First-principles data

Calculations on an In atom (bonded to 6 O; 2.76 Å from the defect) at an O vacancy (charge +2; the missing O was bonded to 2 In and 1 Zn; nearest metals Zn at 2.1 Å, In at 2.4 Å, In at 2.8 Å, Zn at 3.1 Å and Zn at 3.1 Å) in amorphous oxide with a metal composition of In:Ga:Zn = 2:1:3 with HSE06 on r2SCAN geometries (remark: such values missed their lab check, which had only other elements; a learned potential made the glass; includes a lasting rearrangement of the glass) yield a nuclear quadrupole interaction constant C_Q(¹¹⁵In) of 351 MHz.
Calculations on an In atom (bonded to 5 O; to 6 O without the defect; 2.32 Å from the defect) at an O vacancy holding one H (charge +1; as H on metal; the missing O was bonded to 1 In and 3 Zn; nearest metals Zn at 1.9 Å, Zn at 2.0 Å, In at 2.3 Å, Zn at 2.6 Å and Zn at 3.4 Å) in amorphous In-Zn oxide (In:Zn = 1:2) with HSE06 on r2SCAN geometries (remark: such values missed their lab check, which had only other elements; a learned potential made the glass) yield a nuclear quadrupole interaction constant C_Q(¹¹⁵In) of 313 MHz.